We ran r2SCAN+rVV10 on monoclinic OsHgO4 (space group C2/c) and found that its nearest neighbours (Os–O) is 1.71 Å and its nearest neighbours (Hg–Hg) is 2.71 Å.

When MnNi14Al (space group P4/mmm) is calculated with r2SCAN, the nearest neighbours (Ni–Ni) is 2.45 Å, the nearest neighbours (Mn–Ni) is 2.48 Å and the nearest neighbours (Ni–Al) is 2.48 Å.

We ran r2SCAN on monoclinic NiZrSi (space group P2_1/m) and found that its nearest neighbours (Ni–Si) is 2.35 Å and its nearest neighbours (Zr–Si) is 2.65 Å.

When orthorhombic C5H7Cl2N5O (space group Pnma) is calculated with r2SCAN+rVV10, the nearest neighbours (H–N) is 1.02 Å, the nearest neighbours (C–H) is 1.08 Å, the nearest neighbours (C–O) is 1.22 Å, the nearest neighbours (C–N) is 1.31 Å, the nearest neighbours (C–C) is 1.37 Å and the nearest neighbours (H–Cl) is 2.00 Å.

We ran r2SCAN on orthorhombic IrNiLa2 (space group Amm2) and found that its nearest neighbours (Ni–Ir) is 2.73 Å, its nearest neighbours (La–Ir) is 2.97 Å and its nearest neighbours (La–Ni) is 2.98 Å.

We ran r2SCAN on monoclinic Sm2SiO4Te and found that its nearest neighbours (Si–O) is 1.61 Å, its nearest neighbours (Sm–O) is 2.32 Å and its nearest neighbours (Sm–Te) is 3.14 Å.

When RbEuPSe4 (space group P21/m) is calculated with r2SCAN+rVV10, the nearest neighbours (P–Se) is 2.20 Å, the nearest neighbours (Eu–Se) is 3.07 Å and the nearest neighbours (Rb–Se) is 3.50 Å.

When trigonal BaGe2 (space group P-3m1) is calculated with r2SCAN, the nearest neighbours (Ge–Ge) is 2.62 Å and the nearest neighbours (Ba–Ge) is 3.31 Å.